Computed values

bare cubic TaN(100), distorted, surface Ta atom (bonded to 5 N, and to C of the adsorbate; 0.4 Å below the adsorbate-free surface's top heavy atom; one of 2 alike) beside intact adsorbed W(CO)6, coverage 0.65 per nm² by PBEsol ΔSCF on r²SCAN+rVV10 geometries (remark: its lab check passed, but had no case like this; the thin slab distorts; the surface is metastable, as it has a lower form; a lower magnetic state wasn't used; the slab is probably too thin, so it may be 0.4 eV off) → XPS chemical shift of Ta 4f7/2 from the substrate component -0.51 eV